Computed values

We ran DFT-r2SCAN on the (100) surface of HfTiGeSi3 (space group C2) (8.6 Å film) (remark: doubtful: it includes the strain energy of another functional's geometry) and found that its surface energy σ is 1.68 J/m^2.
We ran DFT-PBE on the (11$\bar{2}$0) surface of WC-type niobium mononitride (space group No. 187) (4.4 Å film) (remark: doubtful: it includes the strain energy of another functional's geometry) and found that its surface energy σ is 2.91 J/m^2.
We ran DFT-PBEsol on the (101) surface of Zr$_{2}$Au (space group No. 139) (6.3 Å film) and found that its surface energy σ is 1.95 J/m^2.
When the (100) surface of In$_{2}$GaAs$_{2}$Sb (space group No. 44) (4.3 Å film) is calculated with MACE-MPA-0 (machine-learned potential), the surface energy σ is 0.38 J/m^2.
When the (110) surface of chalcopyrite ZnSnAs2 (space group I-42d) (6.2 Å film) is calculated with optB88-vdW, the surface energy σ is 0.70 J/m^2.
We ran DFT-PBEsol on the (100) surface of ThPd$_{2}$Si$_{2}$ (space group No. 139) (10.4 Å film) and found that its surface energy σ is 1.86 J/m^2.
When the (001) surface of CaMoO4 (space group I41/a) (5.5 Å film) is calculated with DFT-PBE (remark: doubtful: it includes the strain energy of another functional's geometry), the surface energy σ is 0.37 J/m^2.
We ran PW91 on the (100) surface of PbSnSe$_{2}$ (space group No. 129) (8.7 Å film) (remark: doubtful: it includes the strain energy of another functional's geometry) and found that its surface energy σ is 0.21 J/m^2.
Experimentally, MgO (Fm-3m) has a mean surface energy of 1.04 J/m² (powder, smoke particles, heat of solution). When the (110) surface of MgO (magnesia) (4.5 Å film) is calculated with DFT-PBE (remark: doubtful: it includes the strain energy of another functional's geometry), the surface energy σ is 2.28 J/m^2.
When the (010) surface of Pb2TiSnO6 (space group Amm2) (8.0 Å film) is calculated with DFT (LDA) (remark: doubtful: it includes the strain energy of another functional's geometry), the surface energy σ is 0.81 J/m^2.
When the (010) surface of ordered ZnS$_{0.6}$Se$_{0.2}$Te$_{0.2}$ (space group No. 44) (5.9 Å film) is calculated with DFT-r2SCAN, the surface energy σ is 0.47 J/m^2.
When the (11$\bar{2}$0) surface of ordered Sc$_{0.5}$Al$_{0.5}$N (space group No. 156) (5.0 Å film) is calculated with DFT (LDA) (remark: doubtful: it includes the strain energy of another functional's geometry), the surface energy σ is 1.88 J/m^2.
We ran DFT-PBEsol on the (110) surface of HfFeSe (space group No. 216) (6.1 Å film) (remark: doubtful) and found that its surface energy σ is 1.59 J/m^2.
We ran DFT-PBE on the (111) surface of L12 La$_{3}$In (space group No. 221) (11.7 Å film) and found that its surface energy σ is 0.74 J/m^2.
Measurements on Ta (Im-3m) find a mean surface energy of 2.5 J/m² (at the melting point). We ran MACE-MPA-0 (machine-learned potential) on the (110) surface of Ta (tantalum metal) (space group No. 229) (18.8 Å film) and found that its surface energy σ is 2.21 J/m^2.
We ran SevenNet-l3i5 (machine-learned potential) on the (111) surface of L12 PtNi3 (space group Pm-3m) (8.3 Å film) and found that its surface energy σ is 1.90 J/m^2.
We ran PET-OMat-S (machine-learned potential) on the (11$\bar{2}$0) surface of CuCrSe$_{2}$ (copper chromium diselenide) (space group No. 160) (7.4 Å film) and found that its surface energy σ is 0.45 J/m^2.
When the (10$\bar{1}$0) surface of ZrV$_{2}$N$_{3}$ (space group No. 164) (7.8 Å film) is calculated with DFT-PBE (remark: doubtful: it includes the strain energy of another functional's geometry), the surface energy σ is 1.83 J/m^2.
We ran DFT-PBE on the (100) surface of CoNi$_{2}$Si$_{6}$ (space group No. 71) (3.8 Å film) and found that its surface energy σ is 1.37 J/m^2.
We ran SevenNet-l3i5 (machine-learned potential) on the (001) surface of ordered Hf$_{0.5}$Zr$_{0.5}$O$_{2}$ (space group No. 4) (10.4 Å film) and found that its surface energy σ is 1.90 J/m^2.
When the (11$\bar{2}$0) surface of ordered Mg$_{0.5}$Zn$_{0.5}$S$_{0.5}$Se$_{0.5}$ (space group No. 160) (4.0 Å film) is calculated with DFT-PBE, the surface energy σ is 0.29 J/m^2.
We ran PET-OMat-S (machine-learned potential) on the (11$\bar{2}$0) surface of CdSnTe$_{3}$ (space group No. 160) (6.5 Å film) and found that its surface energy σ is 0.18 J/m^2.
We ran PET-OMat-S (machine-learned potential) on the (001) surface of TaB (space group Fm-3m) (9.2 Å film) and found that its surface energy σ is 2.06 J/m^2.
We ran PET-OMat-S (machine-learned potential) on the (11$\bar{2}$0) surface of CoPd (space group No. 187) (6.6 Å film) and found that its surface energy σ is 1.70 J/m^2.
When the (010) surface of orthorhombic indium monosulfide (space group No. 58) (5.3 Å film) is calculated with DFT-r2SCAN, the surface energy σ is 0.81 J/m^2.
We ran PET-MAD-S 1.6 (machine-learned potential) on the (110) surface of YHg (space group No. 221) (13.0 Å film) and found that its surface energy σ is 1.06 J/m^2.
We ran SevenNet-0 (machine-learned potential) on the (11$\bar{2}$0) surface of L11 PtAg (5.6 Å film) and found that its surface energy σ is 1.50 J/m^2.
We ran DFT-PBEsol on the (100) surface of CoCuAl$_{2}$ (space group No. 31) (6.2 Å film) and found that its surface energy σ is 1.67 J/m^2.
We ran PET-MAD-S 1.6 (machine-learned potential) on the (110) surface of GaSb (gallium antimonide) (4.3 Å film) and found that its surface energy σ is 0.48 J/m^2.
We ran DFT-r2SCAN on the (001) surface of Ta$_{2}$TiC$_{3}$ (space group No. 71) (18.8 Å film) (remark: doubtful: it includes the strain energy of another functional's geometry) and found that its surface energy σ is 3.82 J/m^2.
When the (100) surface of ordered PtGe$_{0.5}$Si$_{0.5}$ (space group No. 31) (5.5 Å film) is calculated with DFT-PBE, the surface energy σ is 1.22 J/m^2.
When the (10$\bar{1}$0) surface of LiAuSn$_{2}$ (space group No. 164) (7.4 Å film) is calculated with PET-OMAD-S (machine-learned potential), the surface energy σ is 0.62 J/m^2.